Simulation summary

Crystal & Symmetry & Case & Functional & Remark & Phonon thermal conductivity k$_{ph}$ at room temperature for a Casimir length of 20 nm [W/mK] & Phonon thermal conductivity k$_{ph}$ at room temperature for a Casimir length of 100 nm [W/mK] & Phonon thermal conductivity k$_{ph}$ at room temperature for a Casimir length of 1000 nm [W/mK] \\
\hline
bixbyite In2O3 & Ia-3 & Zn on In's site, C2-symmetric In site, charge +3, 2 unpaired electrons, no free-carrier scattering, 1e20 defects/cm³ & HSE06 (partly with r2SCAN force constants) + T-matrix and Boltzmann transport & the same calculation in r2SCAN missed its lab check on dopants that give free carriers; the defect's scattering is probably a little low; leaves out scattering by the defect's spin or reorientation; rough, as an atom is too loosely held to be harmonic & 3.09 & 4.44 & 6.70 \\